LaPd₅P (P4/mmm, No. 123) by r²SCAN => La 5d projected DOS at the Fermi level (states/eV per La atom) 0.30, La 4f projected DOS at the Fermi level (states/eV per La atom) 0.030, Pd 4d projected DOS at the Fermi level (states/eV per Pd atom) 0.20, P 3p projected DOS at the Fermi level (states/eV per P atom) 0.55
Y₂Ag₅Zn₅ (Pmmm, No. 47) by r²SCAN => reflectance (λ = 450 nm) 40 %, reflectance (λ = 550 nm) 60 %, reflectance (λ = 633 nm) 70 %, reflectance (λ = 650 nm) 71 %
Sc4SnBiN2 (P-6m2) by r²SCAN => electric field gradient V_zz at Sn -37.4 ×10²¹ V/m², η_Q(Sn) 0.00, electric field gradient V_zz at Bi -66.9 ×10²¹ V/m², η_Q(Bi) 0.00, abs(C_Q) for Bi 683 MHz, frequency of the uppermost Bi NQR line 114 MHz
CaY₃Ag₄ (P4/mmm, No. 123) by r²SCAN => perceptual lightness L* 71, CIE a* 10, b* coordinate in CIELAB colour space 5, chroma C* 11